Co on Al's site in alpha-Al2O3 [R-3c] (charge -2, spin 1, about C3 symmetry, nucleus: O with 4 Al at 1.81 to 2.08 Å, 4.23 Å from the atom with the most spin, mean of 3 alike) was studied in PBEsol on HSE06 geometries, where its isotropic ¹⁷O hyperfine coupling a equals -1.38 MHz, its axial ¹⁷O hyperfine coupling b (A∥ = a + 2b) equals -0.21 MHz and its net spin on the atom (in its Voronoi cell) equals 0.002 electrons.
The band of the symmetric Ru-F stretch of F bonded to three Ru (one mode per cell) at the reacting site before the step WF5* → WF4* + F* (earlier: WF6 dissociates at its bond to F) on Ru(0001) with no preadsorbed species (1.0 nm² cell) was studied in PBEsol (remark: not checked against measurements), where its infrared intensity (per cell, field normal to the surface) equals 4.8 km/mol.